DFT results

## 3C-SiC [F-43m], defect pair of Al replacing Si and Al replacing Si, global-minimum configuration found for each charge state
HSEsol results
remark: not checked against measurements
lowest principal value of the elastic dipole (positive if it expands the crystal) (charge 0): 0.7 eV
middle principal value of the elastic dipole (positive if it expands the crystal) (charge 0): 14.4 eV
highest principal value of the elastic dipole (positive if it expands the crystal) (charge 0): 16.8 eV

## Zn/Hf(0001) (single adatom, B step, triangular microfacet)
transition-state theory on PBEsol results
remark: the same calculation in r2SCAN+rVV10 missed its lab check on barriers
rate per path of descending the step by a hop (25 °C): 59 s⁻¹
rate per path of descending the step by a hop (100 °C): 8300 s⁻¹
rate per path of descending the step by a hop (250 °C): 2.4e+06 s⁻¹
rate per path of descending the step by a hop (400 °C): 5.4e+07 s⁻¹

## amorphous InGaZnO_x (In/Ga/Zn molar ratio 1/1/2), Zn atom (bonded to 4 O; 3.30 Å from the defect) at an O vacancy holding two H (charge 0; as two H on metals; the missing O was bonded to 1 Ga and 2 Zn; nearest metals Ga at 1.9 Å, Zn at 1.9 Å, Zn at 2.1 Å, Zn at 3.1 Å and Ga at 3.3 Å)
HSE06 on r²SCAN geometries results
remark: such values missed their lab check; a learned potential made the glass; the sign means little, as η is near 1
quadrupole coupling C_Q of ⁶⁷Zn: 12.5 MHz

## nitrogen dangling bond with three Ga neighbours plus an added F atom, near the interface of SiO₂ grown on the polar faces of Al₀.₂₅Ga₀.₇₅N, distance from interface 2 1.1 Å, within Al₀.₂₅Ga₀.₇₅N, (000-1) N-face in contact with SiO₂
HSE06 results
remark: one site in one model; one charge is only metastable; a lower structure may be missing; the passivant also bonds to other atoms; a nearby site is lower; a lower state of another sort isn't counted; this method missed its lab check
transition level above valence band of Al0.25Ga0.75N (+1/0): -0.32 eV